1. titanium diffusion in the Rh lattice: RPBE (remark: the same calculation in r2SCAN missed its lab check) energy of the substitutional Ti above the most stable state of Ti there 0.00 eV, energy of the pair of substitutional Ti and a vacancy on Rh sites above the most stable state of Ti there 1.62 eV
2. Ti interface diffusion at the Cu(111) ∥ Ru(0001) CSL interface, 13:12 lattice match, 16.1° rotation, strains of -2.7% and -2.7% in Ru: GGA-PBEsol (remark: the same calculation in r2SCAN missed its lab check; an idealized interface) energy of the substitutional Ti above the most stable state of Ti there 0.00 eV, energy of the pair of substitutional Ti and a vacancy on Cu sites above the most stable state of Ti there 0.87 eV
3. Ti diffusion along the (21-31) twin boundary in hcp Ru: r²SCAN (remark: this method missed its lab check) energy of the substitutional Ti above the most stable state of Ti there 0.00 eV, energy of the pair of substitutional Ti and a vacancy on Ru sites above the most stable state of Ti there 0.99 eV, energy of the Ti interstitial or interstitialcy above the most stable state of Ti there 1.46 eV
4. titanium diffusion in the Cu lattice: RPBE+D4 (remark: the same calculation in r2SCAN missed its lab check) energy of the substitutional Ti above the most stable state of Ti there 0.00 eV, energy of the pair of substitutional Ti and a vacancy on Cu sites above the most stable state of Ti there 1.64 eV